Compound & Space group & Case & Functional & Remark & Result \\
\hline
CaCuO2 & Cmmm & neutral Ca vacancy, 32-atom cell & BEEF-vdW & - & density of states within about 0.4 eV of the Fermi energy 0.622 states/eV per atom \\
SnSbTe$_{3}$ & No. 11 & - & DFT (r2SCAN) & - & density of states within about 0.4 eV of the Fermi energy 0.402 states/eV per atom \\
HfN & No. 194 & selenium replacing nitrogen, 1 in 24 & r²SCAN-L & - & density of states within about 0.4 eV of the Fermi energy 0.259 states/eV per atom \\
AlGaPdRu & No. 216 & - & DFT-PBEsol & - & density of states within about 0.4 eV of the Fermi energy 0.355 states/eV per atom \\
Fe$_{2}$SrPAs & No. 107 & neutral strontium vacancy defect, 25-atom cell & HISS & - & density of states within about 0.4 eV of the Fermi energy 0.399 states/eV per atom \\
delta-MoN & No. 186 & - & r²SCAN-L & - & density of states within about 0.4 eV of the Fermi energy 0.401 states/eV per atom \\
Mo$_{3}$V$_{8}$Ti & No. 156 & - & DFT-PBEsol & - & density of states within about 0.4 eV of the Fermi energy 0.815 states/eV per atom \\
4H hexagonal Ag & - & substitutional iridium (site 2 of 2), 1 in 36 & r²SCAN+rVV10+SOC & doubtful: the k-mesh, or the interpolation on it, may be too coarse & density of states within about 0.4 eV of the Fermi energy 0.311 states/eV per atom \\
GeSi$_{3}$C$_{3}$Sn & No. 156 & - & DFT (LDA) & - & density of states within about 0.4 eV of the Fermi energy 0.130 states/eV per atom \\
Sc4PtZn2Ga & R-3m & Hf substituting for Sc (8-fold site), 1 in 16 & DFT (r2SCAN) & - & density of states within about 0.4 eV of the Fermi energy 0.503 states/eV per atom \\
ZnIr$_{2}$Y$_{3}$Mg$_{3}$ & No. 157 & neutral zinc interstitial, 27-atom cell & MS-PBEl & - & density of states within about 0.4 eV of the Fermi energy 0.615 states/eV per atom \\
Cu$_{8}$Sb & No. 139 & - & DFT (LDA) & - & density of states within about 0.4 eV of the Fermi energy 0.288 states/eV per atom \\
NiPtCo$_{2}$ & No. 139 & - & r²SCAN+rVV10 & - & density of states within about 0.4 eV of the Fermi energy 0.806 states/eV per atom; spin polarisation in the vicinity of the Fermi level -65.39 %; maximum atom-resolved spin moment 2.085 μB \\
Al$_{4}$PtCa & No. 63 & - & DFT-PBEsol & - & density of states within about 0.4 eV of the Fermi energy 0.312 states/eV per atom; isotropic shear modulus μ (Hill approximation) 47.66 GPa; VRH Young's modulus 120.2 GPa; ν (Hill average) 0.261; isotropic aggregate V$_{P}$ 5.358 km/s; isotropic aggregate V$_{S}$ 3.045 km/s \\
boron carbide (B$_{13}$C$_{2}$) & - & nitrogen replacing boron (next to 6 B), 7.69% N & DFT (LDA) & - & density of states within about 0.4 eV of the Fermi energy 0.072 states/eV per atom \\
CuO & P42/mmc & Ga substituting for Cu, 1 in 16 & r²SCAN+SOC & - & density of states within about 0.4 eV of the Fermi energy 0.565 states/eV per atom \\